Neutral antisite Al on the Zr sublattice (Al_{Zr}) (15-fold site) in Zr3AlS (Cmcm, orthorhombic) (30-atom simulation cell) was studied in r²SCAN, where its maximum host-atom displacement equals 0.185 Å. Within r2SCAN0, YSc2In3N6 (P4mm) is found to have a calculated width of the largest electronic gap close to EF of 2.453 eV and a calculated HOMO-LUMO gap of 2.453 eV. The neutral Sc vacancy (V_{Sc}) (14-fold site) in Sc4PdGa3 (P4/mmm, tetragonal) (32-atom simulation cell) was studied in r²SCAN, where its density of states within about 0.4 eV of the Fermi energy equals 0.525 states/eV per atom. Within TM, Ba5V5O14 (P-3m1, trigonal) is found to have a density of states within about 0.4 eV of the Fermi energy of 0.306 states/eV per atom, a spin polarization near the Fermi level of 75.16 % and a largest atomic spin magnetic moment of 1.937 μB. Within LDA, a Cu substitutional on Mn (Cu_{Mn}) in Cs2MnSnTe4 (P-1, triclinic) (site fraction 1/4) is found to have a total magnetic moment per cell of 16 μB and a largest atomic spin magnetic moment of 4.630 μB. Within PBEsol, NaCaClBr2 (Cmcm) is found to have a softest optical mode frequency at q = 0 (negative if unstable) of 28.39 1/cm. A neutral Ni vacancy (site 1 of 2) in Ti6Ni7Al16 (Fm-3m) (29-atom cell) was studied in PBEsol+DMFT, where its maximum PM-phase persistent d-shell moment equals 0.178 μB and its largest equal-time local magnetic moment of any d shell equals 1.659 μB. The neutral Al vacancy (V_{Al}) in CaGa3Al (I4mm, tetragonal) (25-atom simulation cell) was studied in r²SCAN, where its density of states within about 0.4 eV of the Fermi energy equals 0.305 states/eV per atom. A Cu substitutional on Ga (Cu_{Ga}) (6-fold site) in Ca2Ga2O5 (Ima2, orthorhombic) (site fraction 1/8) was studied in PBEsol, where its calculated HOMO-LUMO gap equals 0.635 eV. Within LDA, a (010)-oriented surface of CoFe (Cmme, orthorhombic) (4.0 Å thick film) is found to have a magnetic moment of 2.20 Bohr magnetons per atom. Within r²SCAN, a Nb substitutional on Al (Nb_{Al}) (11-fold site) in Cu2Al3 (P-3m1, trigonal) (site fraction 1/18) is found to have an a of 4.122 Å, a lattice parameter c of 5.013 Å, a mean distance between the dopant and its 11 nearest neighbours of 2.746 Å and a relative change in volume per atom of 1.404 %. Within r²SCAN, Mg2AgGaSe3S (Cm) is found to have a cell volume per atom of 24.6 A^3/atom. MnAu3Al2 (C2/m, monoclinic) was studied in PBEsol (remark: not the ground state), where its a equals 4.364 Å, its b equals 13.17 Å and its lattice parameter c equals 6.569 Å. The neutral Au vacancy (V_{Au}) in MnRh4AuGa2 (P4/mmm, tetragonal) (supercell size: 32 atoms, reference: pure elements) was studied in PBEsol, where its E_form equals 1.48 eV. A neutral Ga vacancy (site 4 of 5) in In2Ga5P4As3 (Cm) (28-atom cell, from the pure elements) was studied in r2SCAN+D4, where its E_form equals 4.43 eV. A Nb substitutional on Mg (Nb_{Mg}) in MgC2 (P4_2/mnm, tetragonal) (site fraction 1/16) was studied in PBEsol, where its substitution energy equals 1.06 eV. Within r2SCAN+D3(BJ)+SOC, rock-salt NbC is found to have a density of states within about 0.4 eV of the Fermi energy of 0.369 states/eV per atom. Within r²SCAN, the (110) surface of Cs2KCrBr6 (Fm-3m) (7.9 Å film) is found to have a magnetic moment of 0.30 Bohr magnetons per atom. Within optB88-vdW, the neutral W vacancy (V_{W}) in NbWS3Se (Pm, monoclinic) (supercell size: 36 atoms, reference: pure elements) (remark: doubtful: it includes the strain energy of another functional's geometry) is found to have an E_form of 4.98 eV. A (001)-oriented surface of TiNb10 (C2/m, monoclinic) (6.2 Å thick film) was studied in HSE06, where its calculated electronic band gap equals 0.00 eV. Within PBEsol, a (110)-oriented surface of Rh8Sn (I4/mmm, tetragonal) (11.5 Å thick film) is found to have a calculated electronic band gap of 0.00 eV. Within r²SCAN, a (110)-oriented surface of Sc6N5 (C2/m, monoclinic) (9.1 Å thick film) is found to have a WF of 3.06 eV. Within mBEEF, MgAg2SnSe4 (I-42m) is found to have a calculated width of the largest electronic gap close to EF of 0.800 eV and a calculated HOMO-LUMO gap of 0.536 eV. Within SevenNet-0+D3(BJ) (machine-learned potential), a Sb substitutional on Te (Sb_{Te}) (site 1 of 2) in In4Te2SeS (R3m, rhombohedral) (site fraction 1/8) is found to have a substitution energy of 0.99 eV.